Cu₂HgS₄Si (Pc) by r²SCAN+rVV10 => calculated band gap 1.01 eV
Ag₂ZnPbS₄ (silver zinc lead sulfide) (I4̄), -1.5% (001) biaxial strain by HSE06 hybrid DFT => calculated band gap 0.81 eV
S₂Se₂Sn₇Te₃ (C2/m), same cell size and shape as Pb₇S₂Se₂Te₃ by HSE06 hybrid DFT => calculated band gap 0.16 eV
Ta₃Mo intermetallic (Cmcm), same cell size and shape as V₃Mo by HSE06 hybrid DFT => calculated band gap 0.00 eV
montroydite (HgO) (Pnma) by BEEF-vdW => calculated band gap 1.12 eV [measured: band gap = 1.9 eV (montroydite)]
MnRuNiAl intermetallic (F4̄3m), ε_[001] = +1.5%, uniaxial by HSE06 hybrid DFT => calculated band gap 0.00 eV
Hf₄Mn intermetallic (I4/m), same cell size and shape as Ta₄Mn by r²SCAN+rVV10 => calculated band gap 0.00 eV
Ca₃YLu₂Ni₆ intermetallic (Cmmm), same cell size and shape as Ca₃YLu₂Rh₆ by HSE12 => calculated band gap 0.00 eV
HfPtS4 (P-3m1) by HSE06+D3 => calculated band gap 1.48 eV
YAlO₃ (yttrium aluminum oxide) (R3̄c) by WC => calculated band gap 5.00 eV
ordered In₀.₅Al₀.₅ (P2₁/m), same cell size and shape as InSn by HSE06 hybrid DFT => calculated band gap 0.00 eV
Cd₂P₄SiSn (I4̄), +2.4% biaxial strain parallel to (110), zero out-of-plane strain by HSE06 hybrid DFT => calculated band gap 1.65 eV
ordered Si₀.₅Ge₀.₅ (Pmma) by evGW0@PBEsol => calculated band gap 0.89 eV [measured: Si0.5Ge0.5 (alloy, amorphous): optical gap = 1.43 eV (film, hydrogenated a-Si,Ge:H, about 50 at.% Ge, magnetron sputtered, Tauc plot)]
BLiO₄Si (I4̄) by GW (G0W0@HSE06) => calculated band gap 10.19 eV
CCuNSe (R3m), same cell size and shape as CuCNS by DD-r²SCANH => calculated band gap 3.18 eV
InAl₅As₆ (indium aluminum arsenide) (C222) by HSE06 hybrid DFT => calculated band gap 2.12 eV
RaCd2Sb2 (P-3m1), at 2 GPa by HSE06 hybrid DFT => calculated band gap 0.58 eV
ordered Sn₀.₂₅Si₀.₇₅ (Imm2), ε_[001] = -1.6%, uniaxial by r2SCAN meta-GGA => calculated band gap 0.29 eV
ZnMnSn (P4/nmm), on the lattice of MgMnSn by PBEsol+DMFT => calculated band gap 0.00 eV
MoPd2 (I4/mmm) by HSEsol => calculated band gap 0.00 eV
RhCu₃ intermetallic (Pmm2) by DFT (PBEsol) => calculated band gap 0.00 eV
F₃HLi₄ (Pm3̄m), shear strain of +0.75% between the [110] and [001] directions by HSE06 hybrid DFT => calculated band gap 8.60 eV
Al₄BNP₄ (R3m) by HSE06 hybrid DFT => calculated band gap 1.24 eV
NaRhTe2 (R-3m) by DFT-LDA => calculated band gap 0.21 eV